First-principles data

## MgNiGa4 [Cmcm]
DFT (r2SCAN) results
N_3d(EF) of Ni in states/(eV·Ni atom): 0.31
N_4s(EF) of Ga in states/(eV·Ga atom): 0.063
N_4p(EF) of Ga in states/(eV·Ga atom): 0.28

## Tc3NiP4 [Pm]
DFT (r2SCAN) results
N_4d(EF) of Tc in states/(eV·Tc atom): 0.43
N_3d(EF) of Ni in states/(eV·Ni atom): 0.16
N_3p(EF) of P in states/(eV·P atom): 0.058

## SrCa3Co [P2_1/m]
DFT (r2SCAN) results
N_4d(EF) of Sr in states/(eV·Sr atom): 0.83
N_3d(EF) of Ca in states/(eV·Ca atom): 0.43
N_3d(EF) of Co in states/(eV·Co atom): 0.58

## Cr2CoNi [Pmmm]
DFT (r2SCAN) results
N_3d(EF) of Cr in states/(eV·Cr atom): 0.87
N_3d(EF) of Co in states/(eV·Co atom): 0.96
N_3d(EF) of Ni in states/(eV·Ni atom): 0.71

## NiTiS2 [Pnma]
DFT (r2SCAN) results
N_3d(EF) of Ni in states/(eV·Ni atom): 0.032
N_3d(EF) of Ti in states/(eV·Ti atom): 0.091
N_3p(EF) of S in states/(eV·S atom): 0.009

## TbNi4As2 [P4_2/mnm]
DFT (r2SCAN) results
N_5d(EF) of Tb in states/(eV·Tb atom): 0.52
N_3d(EF) of Ni in states/(eV·Ni atom): 0.90
N_4s(EF) of As in states/(eV·As atom): 0.022
N_4p(EF) of As in states/(eV·As atom): 0.37

## Fe2AlSi [Fm-3m]
DFT (r2SCAN) results
N_3d(EF) of Fe in states/(eV·Fe atom): 1.10
N_3p(EF) of Al in states/(eV·Al atom): 0.10
N_3p(EF) of Si in states/(eV·Si atom): 0.082

## WNi8Pt3 [Pm]
DFT (r2SCAN) results
N_5d(EF) of W in states/(eV·W atom): 0.78
N_3d(EF) of Ni in states/(eV·Ni atom): 0.94
N_5d(EF) of Pt in states/(eV·Pt atom): 0.44

## SrCo3Ga2 [P6/mmm]
DFT (r2SCAN) results
N_4d(EF) of Sr in states/(eV·Sr atom): 0.45
N_3d(EF) of Co in states/(eV·Co atom): 0.67
N_4s(EF) of Ga in states/(eV·Ga atom): 0.025
N_4p(EF) of Ga in states/(eV·Ga atom): 0.33

## Pd5In2 [Pnma]
DFT (r2SCAN) results
N_4d(EF) of Pd in states/(eV·Pd atom): 0.18
N_5s(EF) of In in states/(eV·In atom): 0.082
N_5p(EF) of In in states/(eV·In atom): 0.20

## ScPdSn2 [I4/mmm]
DFT (r2SCAN) results
N_3d(EF) of Sc in states/(eV·Sc atom): 0.74
N_4d(EF) of Pd in states/(eV·Pd atom): 0.24
N_5s(EF) of Sn in states/(eV·Sn atom): 0.081
N_5p(EF) of Sn in states/(eV·Sn atom): 0.38

## AuZr2S4 [Fd-3m]
DFT (r2SCAN) results
N_5d(EF) of Au in states/(eV·Au atom): 0.049
N_4d(EF) of Zr in states/(eV·Zr atom): 1.29
N_3p(EF) of S in states/(eV·S atom): 0.097

## LaZn2AlSi [Imm2]
DFT (r2SCAN) results
N_5d(EF) of La in states/(eV·La atom): 0.36
N_4f(EF) of La in states/(eV·La atom): 0.13
N_3d(EF) of Zn in states/(eV·Zn atom): 0.008
N_3p(EF) of Al in states/(eV·Al atom): 0.15
N_3p(EF) of Si in states/(eV·Si atom): 0.22

## CaAcZnGa [F-43m]
DFT (r2SCAN) results
N_3d(EF) of Ca in states/(eV·Ca atom): 0.25
N_6d(EF) of Ac in states/(eV·Ac atom): 0.56
N_5f(EF) of Ac in states/(eV·Ac atom): 0.12
N_3d(EF) of Zn in states/(eV·Zn atom): 0.004
N_4s(EF) of Ga in states/(eV·Ga atom): 0.028
N_4p(EF) of Ga in states/(eV·Ga atom): 0.26

## ZrZnGa [P-6m2]
DFT (r2SCAN) results
N_4d(EF) of Zr in states/(eV·Zr atom): 0.82
N_3d(EF) of Zn in states/(eV·Zn atom): 0.018
N_4s(EF) of Ga in states/(eV·Ga atom): 0.009
N_4p(EF) of Ga in states/(eV·Ga atom): 0.13

## V4ZnAl [P4/mmm]
DFT (r2SCAN) results
N_3d(EF) of V in states/(eV·V atom): 0.71
N_3d(EF) of Zn in states/(eV·Zn atom): 0.019
N_3p(EF) of Al in states/(eV·Al atom): 0.079